Simulation summary

TiTa2W2Mo4 (space group C2/m) | HSE06 (remark: doubtful: it includes the strain energy of another functional's geometry) | E_form: -0.14 eV atom⁻¹
Ti2Ta2Ru3Cu (space group R3m, no. 160) | MACE-MPA-0 (machine-learned potential) | E_form: -0.38 eV atom⁻¹
dichromium carbide (space group Fddd, no. 70) | PBEsol | E_form: -0.02 eV atom⁻¹
Sn2GeCl8 (space group P21/c) | r2SCAN (remark: doubtful: it includes the strain energy of another functional's geometry) | E_form: -0.99 eV atom⁻¹
Sr2MgIr4Sn3 (space group P-4m2, no. 115) | MACE-MPA-0 (machine-learned potential) | E_form: -0.46 eV atom⁻¹
Ba2Ag2Sn (space group C2/c, no. 15) | r2SCAN+D3(BJ) (remark: doubtful: it includes the strain energy of another functional's geometry) | E_form: -0.48 eV atom⁻¹
Ca6S2OCl6 (space group P-31m, no. 162) | r2SCAN+D3(BJ) | E_form: -2.72 eV atom⁻¹
Ti4Rh4AsP3 (space group P-43m) | PBEsol | E_form: -0.99 eV atom⁻¹
YScMn2CSi2 (space group Cm, no. 8) | PBEsol | E_form: -0.70 eV atom⁻¹
AgCu4 (space group P4/nmm) | PET-OMAD-S (machine-learned potential) | E_form: 0.04 eV atom⁻¹
Au4CuGa (space group Cmmm, no. 65) | HSE06 (remark: doubtful: it includes the strain energy of another functional's geometry) | E_form: -0.11 eV atom⁻¹
Hf3TiZr8N4 (space group C2/m) | PBEsol | E_form: -1.02 eV atom⁻¹
ordered Cs0.75K0.25HfTe2 (space group R3m, no. 160) | LDA (remark: doubtful: it includes the strain energy of another functional's geometry) | E_form: -0.89 eV atom⁻¹
Cu5NiSb2 (space group I4/mmm, no. 139) | LDA (remark: doubtful: it includes the strain energy of another functional's geometry) | E_form: 0.14 eV atom⁻¹
ZrTaO4 (space group P2_1/c, no. 14) | PBEsol | E_form: -3.01 eV atom⁻¹
Au5Ag4 (space group I4/mmm) | PET-OMat-S (machine-learned potential) | E_form: -0.06 eV atom⁻¹
Y3NiSn5 (space group P-62m) | r2SCAN | E_form: -0.58 eV atom⁻¹
Ir4CuGa3 (space group I4/mmm, no. 139) | PET-OMat-S (machine-learned potential) | E_form: -0.29 eV atom⁻¹
Cu2SnCl6 (space group R3, no. 146) | LDA (remark: doubtful: it includes the strain energy of another functional's geometry) | E_form: -0.85 eV atom⁻¹
Sc2Rh4Ag2B (space group I4/mmm, no. 139) | BEEF-vdW | E_form: -0.55 eV atom⁻¹
Mg4ZnGa (space group P4/mmm, no. 123) | PET-OMat-S (machine-learned potential) | E_form: -0.07 eV atom⁻¹
AsP (space group C2/m, no. 12) | r2SCAN+D3(BJ) | E_form: 0.07 eV atom⁻¹
Ta8Ni (space group I4/mmm, no. 139) | HSE06 (remark: doubtful: it includes the strain energy of another functional's geometry) | E_form: -0.02 eV atom⁻¹
VMnRuZn (space group F-43m, no. 216) | BEEF-vdW (remark: doubtful: it includes the strain energy of another functional's geometry) | E_form: -0.14 eV atom⁻¹
HfSn2S6 (space group P-31m, no. 162) | r2SCAN+D3(BJ) | E_form: -0.96 eV atom⁻¹
ordered BaAs1.5P1.5 (space group Cm, no. 8) | TPSS (remark: doubtful: it includes the strain energy of another functional's geometry) | E_form: -0.69 eV atom⁻¹
ordered Cd0.2Zn0.8Se0.2Te0.8 (space group Imm2, no. 44) | r2SCAN | E_form: -0.61 eV atom⁻¹
Y3PSb2 (space group I4/mmm, no. 139) | HSE06 (remark: doubtful: it includes the strain energy of another functional's geometry) | E_form: -1.49 eV atom⁻¹
Sc2BiTe (space group R-3m, no. 166) | HSE06 (remark: doubtful: it includes the strain energy of another functional's geometry) | E_form: -1.06 eV atom⁻¹
Ga4BP4Sb (space group R3m, no. 160) | LDA (remark: doubtful: it includes the strain energy of another functional's geometry) | E_form: -0.11 eV atom⁻¹
BaMgS2O8 (space group R-3, no. 148) | MACE-MPA-0 (machine-learned potential) | E_form: -2.26 eV atom⁻¹
Ru2Rh2Co3 (space group R3m) | vdW-DF2 (remark: doubtful: it includes the strain energy of another functional's geometry) | E_form: 0.17 eV atom⁻¹